First-principles data

Calculations on ordered In0.6Al0.4P0.4Sb0.6 [R3m] (+3% axial strain along [1-100] at fixed cross-section) with HSEsol yield a ΔE vs. the undeformed cell of 7.689 meV per atom and a uniaxial stress σ (positive in tension) of 2.796 GPa.
With DFT-LDA, we obtain for SrAu2AgGe [Imm2] a calculated VBM–CBM gap of 0.00 eV.
Calculations on W2Ru2CN [I-4m2] with DFT (PBEsol) yield a V/N of 11.8 A^3/atom.
Calculations on CuBiSeTe [R-3m] with GW (G0W0@r²SCAN) yield a calculated direct gap E_g,dir of 0.711 eV.
With r2SCAN meta-GGA, we obtain for AlGa5InP7 [R3m] (with the lattice vectors of InGa5AlAs7) an average nearest-neighbor distance of 2.457 Å and a P-site bond length averaged over the 4 nearest neighbours of 2.483 Å.
With DFT (PBEsol), we obtain for Zr2ScAg [P4mm] a stiffness matrix element C13 of 81.88 GPa, a stiffness matrix element C33 of 111.6 GPa, a stiffness matrix element C44 of 59.60 GPa, an intraband plasma frequency ω_p (isotropic average) of 3.588 eV, a Drude plasma frequency for light polarized in the basal plane of 3.765 eV and a free-carrier plasma energy in the c direction of 3.204 eV.
Calculations on CdSn5Se6 [C2/m] with HSE06 hybrid DFT (remark: doubtful: it includes the strain energy of another functional's geometry) yield an E_f of -0.42 eV/atom.
Calculations on ZrK2O3 [Cmmm] with DFT (PBEsol) yield an E_f of -2.37 eV/atom.
Calculations on ordered In0.25Ga0.75P0.25As0.75 [P3m1] with PET-OMAD-S (machine-learned potential) (remark: without LO-TO splitting) yield a highest optical phonon frequency at Γ of 321 cm⁻¹.
Calculations on SnNa2Br4 [Cmmm] with r2SCAN meta-GGA yield a lowest zone-centre optic mode frequency (negative when imaginary) of 32.50 cm⁻¹, a mean high-frequency relative permittivity of 3.504 and a zero-frequency electronic refractive index (directional average) of 1.872.
Calculations on ordered Mn2RuAl1.5Ga1.5 [I4/mmm] with DFT (PBEsol) yield a D(E) averaged from about 0.4 eV below to about 0.4 eV above E_F of 0.776 states/eV per atom, a spin polarization near E_F of -53.71 %, a highest zone-center phonon frequency of the computed cell of 339.7 cm⁻¹ and a largest atomic spin magnetic moment of 2.059 μB.
Calculations on ordered Sn0.6Si0.3Ge0.1 [R3m] (under 6 GPa pressure) with HSE06 hybrid DFT yield a calculated direct gap E_g,dir of 0.331 eV.